a free-standing (110) film of 6 cation layers cut from rutile (P42/mnm) TiO2, 2×1 cell, bare, doped with 1 Al for Ti and 1 interstitial H per 38 Å² cell, dopants in the outermost cation layer / one-shot HSE06 on r2SCAN+rVV10 orbitals and geometries (remark: not checked against measurements; one-shot gaps come out too wide in this compound; the k-mesh can miss a band edge) / electron affinity of the surface near the dopants 3.48 eV / E_vac − E_CBM at the far surface 4.36 eV / theoretical band gap (counting any surface states) 3.9 eV
self-supporting (101)-cut sheet of tetragonal anatase (I41/amd) TiO2 made up of 4 layers of cations, 2×1 supercell of 39 Å², on each face 1 O sites each replaced by 2 Cl / one-shot HSE06 on r2SCAN+rVV10 orbitals and geometries (remark: not checked against measurements; one-shot gaps come out too wide in this compound; the k-mesh can miss a band edge) / χ (mean of both faces) 5.17 eV / theoretical band gap (counting any surface states) 3.9 eV
unsupported 5-cation-layer (111) slab cleaved from ferroelectric o-HfO2 (Pca21), c-axis polarization, 1 × (+O²⁻ at the positive face, −O²⁻ at the negative face) per 45 Å² / one-shot HSE06 on r2SCAN+rVV10 orbitals and geometries (remark: not checked against measurements; the k-mesh can miss a band edge) / P+ surface electron affinity 1.98 eV
unsupported 6-cation-layer (100) slab cleaved from ferroelectric o-Hf0.5Zr0.5O2 (Pca21), +3% in-plane biaxial strain, no adsorbates, polar axis along [001], Hf and Zr on alternating planes / one-shot HSE06 on r2SCAN+rVV10 orbitals and geometries (remark: not checked against measurements; it may have no barrier to the lower form; only metastable; the k-mesh can miss a band edge) / P+ surface electron affinity 2.63 eV